- Zr4N3 (P-1), Zr-site Hf (5-fold site), 1 of 16 replaced: PET-OMAD-S (machine-learned potential) substitution energy 0.09 eV
- Ti2WTa2C5 (R-3m): r²SCAN density of states within about 0.4 eV of the Fermi level 0.310 states/eV per atom
- Co2SnGe (P2_1/c): PET-OMat-S (machine-learned potential) bulk modulus 128 GPa
- Ca2NbN3 (C2/c): GGA-PBEsol bulk modulus 125 GPa
- BaCuCrAs2 (I-4m2), (100) surface, 8.1 Å film: LDA work function 3.84 eV
- MgCd5ZnTe7 (R3m), Te-site S (site 5 of 7), 1 of 21 replaced: HSE (remark: doubtful: it includes the strain energy of another functional's geometry) substitution energy -0.33 eV
- La4PSe3 (I4/mmm): r²SCAN elastic constant C33 173.5 GPa, elastic constant C44 24.70 GPa, Poisson's ratio (Hill average) 0.269, longitudinal speed of sound in a polycrystal 4.591 km/s, transverse speed of sound in a polycrystal 2.580 km/s, elastic Debye temperature 280.5 K
- potassium trifluoroargentate(II) (Pnma), (100) face, 12.3 Å thick film: PET-MAD-S 1.6 (machine-learned potential) surface energy 0.32 J/m2
- Sc2Ir3Ga (P-3m1), Ga-site Zn, 1 of 6 replaced: GGA-PBEsol density of states within about 0.4 eV of the Fermi level 0.214 states/eV per atom
- aluminium chloride (R-3), neutral Li interstitial, Al-rich case, periodic cell with 32 atoms: MACE-MPA-0+D3(BJ) (machine-learned potential) formation energy -2.19 eV
- K2PtSb2 (Cmcm): HSE lattice constant a 7.130 Å, lattice constant b 14.31 Å, lattice constant c 6.596 Å, density 5.101 g/cm³, mean distance to the nearest neighbour 2.974 Å, shortest distance between two atoms 2.661 Å
- Y3TiGa12 (P4/mmm), neutral Ga-site vacancy (site 2 of 5), 32-atom host supercell: r²SCAN density of states within about 0.4 eV of the Fermi level 0.367 states/eV per atom
- Mg14InBi (P-6m2), Mg-site Ca (next to 1 Bi, 1 In and 10 Mg), 1 of 42 replaced: r²SCAN lattice constant a 6.452 Å, lattice constant c 10.30 Å, mean distance from the doped site to its 12 nearest neighbours 3.283 Å, change in volume per atom 1.340 %
- TaRh3 (P6_3/mmc), (0001) face, 4.4 Å thick film: r²SCAN+SOC density of states within about 0.2 eV of the Fermi level 1.027 states/eV per atom
- UCu2P2O10 (C2/m), O-site Se (site 4 of 4), 1 of 20 replaced: r²SCANh calculated gap between filled and empty levels 1.482 eV, net spin moment of the cell 0.000 μB, largest spin moment on one atom 0.767 μB
- CrNiGe (Cmcm), neutral Ni-on-Cr antisite, 24-atom cell: PBEsol+DMFT largest lasting moment of a d shell in the paramagnet 2.793 μB, largest instantaneous moment of a d shell 3.224 μB
- ZrNiSi2 (Cmcm): HISS density of states within about 0.2 eV of the Fermi level 0.157 states/eV per atom
- CaCoF5 (C2/c), neutral F vacancy (site 3 of 3), 28-atom cell: r²SCAN+rVV10 (remark: not the ground state) net spin moment of the cell 15 μB, largest spin moment on one atom 3.141 μB
- Zr4GaB (P4/mcc): LDA formation energy -0.43 eV/atom
- CsO3Br (R3m), (11-20) surface, 12.9 Å film: HSE mean distance to the nearest neighbour 1.946 Å, distance between the film's outermost nuclei 11.96 Å, shortest distance between two atoms 1.639 Å
- CdHg2S3 (Cc), (010) face, 6.2 Å thick film: HISS+SOC ionization energy 6.42 eV
- Cd2HgSe2Te (Cm), Se-site Sb (next to 2 Cd and 2 Hg), 1 of 12 replaced: LDA calculated gap between filled and empty levels 0.000 eV
- 9R copper, (0001) face, 12.4 Å thick film: HSE calculated band gap 0.00 eV; vs observed: bulk Cu (phase not stated): band gap 0 eV (a metal, no gap)
- Sn6SiO8 (F-43m), Sn-site Mn, 16.7% Mn substitution: AM05+U net spin moment of the cell 5 μB, largest spin moment on one atom 4.586 μB
- WPtAu (P4/nmm), (100) surface, 4.2 Å film: EAM (force field) surface energy 2.14 J/m2
- MgCd3Zn2O6 (Pm), neutral Cd-site vacancy (site 3 of 3), 24-atom host supercell: vdW-DF2 net spin moment of the cell 1.999 μB, largest spin moment on one atom 0.606 μB
- Au4In2SnSb (Pmm2): MS0 calculated band gap 0.00 eV
- La2IrRhP2O2 (P-4m2), Rh-site In, 1 of 4 replaced: GGA-PBEsol substitution energy 3.23 eV
- TaVCrC2 (R3m), (11-20) face, 8.9 Å thick film: PET-OMat-S (machine-learned potential) surface energy 2.94 J/m2
- Ag8P (I4/mmm), (100) surface, 8.6 Å film: HSE calculated band gap 0.00 eV
- BiPS (P1): HSE06+D3 (remark: doubtful: the cells may differ in a second way, such as a distortion that only some of them made, so their differences needn't come from the stated change) volume 25.7 Å³/atom
- LiBaP (P-6m2), Ba-site Sc, 1 of 8 replaced: SevenNet-0 (machine-learned potential) substitution energy 1.17 eV